DFT results

| Compound | Symmetry | Functional | Result |
|---|---|---|---|
| BaCaAs | No. 139 | r²SCAN+rVV10 | real dielectric function ε1(633 nm) 8.3; imaginary part of the dielectric function at 633 nm 4.1 |
| Sr2ErReO6 | No. 225 | r2SCAN | L* value 39; a* -1; b* -6; C* 7 |